* cubic ordered In0.25Al0.75As [No. 215], substitutional Cu on the Al site, alloy with an ordered atomic arrangement: r²SCAN with HSE06 band edges + a polaron self-interaction correction (remark: less sure for a partly filled d or f shell; may be too deep; this method missed its lab check) (2−/−) level relative to the valence band maximum 1.19 eV, (2−/−) level's depth below the conduction band minimum 0.96 eV
* near-interfacial V_O defect containing 2 added H atoms, a-La2O3 on a-HfO2, d_int = 0.5 Å (in a-HfO2, from interface #1): TASK (remark: one site in one model; a metastable level in HSE06; the glass itself may hold the carrier; its depth differs with its charge; the same calculation in HSE06 missed its lab check) (+1/0) charge transition level above the VBM of amorphous La2O3 0.72 eV
* InAlP2, P-4m2 phase, with 3.12% of P replaced by O (6.8 × 10^20 cm^-3), ordered alloy, neutral dopants in a periodic supercell, undoped r2SCAN lattice parameters, without SOC: TASK on r²SCAN geometries (remark: not checked against measurements) VBM energy of the doped crystal relative to the pristine VBM, after alignment at the host cores -0.055 eV, unfolded spectral weight of the valence band maximum 91 %, O-projected weight of the valence-band edge 0.7 %, spin splitting at the top of the valence band (E_minority − E_majority) 0.015 eV, shift of the conduction band minimum on doping, referenced to the host atomic cores 0.086 eV, CBM spectral weight 88 %
* Rh [Fm-3m], solute W on the (111) surface, unreconstructed, with the B step (close-packed, with a triangular microfacet), on the vicinal (332) surface with terraces 12.3 Å wide, one W per 8.0 Å of step, with W in place of a top-layer Rh atom at the step's foot: DFT (PBEsol) vertical distance above the unrelaxed step edge -2.10 Å, Δx from the unrelaxed step edge (+x towards the lower terrace) 0.79 Å, nearest W–Rh separation 2.57 Å